According to mBJ, Au_{Mg} (4-fold site) in ordered inverse spinel Mg₂TiO₄ (1 out of 8) has a total magnetic moment per cell of 1 μ_B and a largest single-site spin moment (m_max) of 0.530 μ_B.
According to mBEEF, Li₃NbO₄ (010) (space group Pmn2₁, #31) (11.2 Å thick film) has an ionisation energy of 6.83 eV.
At the r²SCAN level, Cu_{Ir} in LaIrSiP (space group P4/nmm, #129) (1 out of 8) shows a substitution energy E_sub of 2.01 eV.
At the r2SCAN+D4 level, As_{Se} in MgCd₃Se₄ (space group P4̄3m, #215) (1 out of 16) shows a calculated maximum gap around the Fermi energy of 1.376 eV and a calculated E_gap (HOMO-LUMO) of 0.000 eV.
According to r²SCAN, Hf₃Co₂PtGe₃ (space group Amm2, #38) has a ΔE_f of -0.71 eV atom⁻¹.
At the HISS level, the (010) surface of RbGeF2Cl (space group P21/m) (15.0 Å film) shows an ionisation energy of 6.94 eV.
At the r²SCAN level, HgIn₄As₄Se (112̄0) (space group R3m, #160) (6.5 Å thick film) shows an E_surf of 0.53 J/m2.
At the GGA-PBEsol level, the (100) surface of V3PtN (space group C2/m) (17.6 Å film) shows an average DOS within approximately ±0.2 eV of the Fermi level of 0.869 states/eV per atom.
At the GGA-PBEsol level, Fe₂Co₄Si₃Ge (space group Pmm2, #25) shows an average DOS within approximately ±0.4 eV of the Fermi level of 0.802 states/eV per atom, a degree of spin polarisation around E_F of -30.36 %, a largest single-site spin moment (m_max) of 2.034 μ_B and an energy relative to the composition-weighted average of FeCo₂Ge₂ and FeCo₂Si₂ in their Pmma forms of 8.749 meV atom⁻¹.
According to GGA-PBEsol, Ba₃AlN₃ (112̄0) (space group P6₃/m, #176) (8.0 Å thick film) has an E_vac − E_F of 2.45 eV.
According to HSE, neutral Alᵢ in Sr₂Pd₃AlSi₄ (space group P4̄m2, #115) (30 atoms per supercell) has an average DOS within approximately ±0.4 eV of the Fermi level of 0.273 states/eV per atom.
According to GGA-PBEsol, neutral V_{K} in K₂PdF₆ (space group P3̄m1, #164) (27 atoms per supercell) has a total magnetic moment per cell of 1 μ_B and a largest single-site spin moment (m_max) of 0.140 μ_B.